{"compound": "ordered CdS0.6Te0.4", "space_group": "Imm2, no. 44", "method": "PET-OMat-S (machine-learned potential)", "bulk elastic modulus [GPa]": 44}
{"compound": "YCo2P2", "space_group": "I4/mmm, no. 139", "method": "PBEsol", "bulk elastic modulus [GPa]": 166}
{"compound": "Rb3AgBr2", "space_group": "I4/mmm, no. 139", "method": "MACE-MPA-0 (machine-learned potential)", "bulk elastic modulus [GPa]": 10}
{"compound": "Nb6PtGa", "space_group": "Pm-3, no. 200", "method": "PBEsol", "bulk elastic modulus [GPa]": 198}
{"compound": "LaAgMg4In", "space_group": "P4/mmm, no. 123", "method": "HSE06", "bulk elastic modulus [GPa]": 45}
{"compound": "La3YO4F4", "space_group": "I4mm", "method": "PBEsol", "bulk elastic modulus [GPa]": 118}
{"compound": "CdZn6O7", "space_group": "R3m, no. 160", "method": "MACE-MPA-0 (machine-learned potential)", "bulk elastic modulus [GPa]": 119}
{"compound": "BaYSe2F", "space_group": "P4/mmm", "method": "PET-MAD-S 1.6+D3(BJ) (machine-learned potential)", "bulk elastic modulus [GPa]": 59}
{"compound": "Ag2ScPd2", "space_group": "C2/m", "method": "PBEsol", "bulk elastic modulus [GPa]": 138}
{"compound": "AgMg2GaS4", "space_group": "I-42m", "method": "SevenNet-0 (machine-learned potential)", "bulk elastic modulus [GPa]": 54}
{"compound": "ordered BaGa0.5Al3.5", "space_group": "P-4m2, no. 115", "method": "PBEsol", "bulk elastic modulus [GPa]": 56}
{"compound": "W2FeB2", "space_group": "Immm, no. 71", "method": "PBEsol", "bulk elastic modulus [GPa]": 364}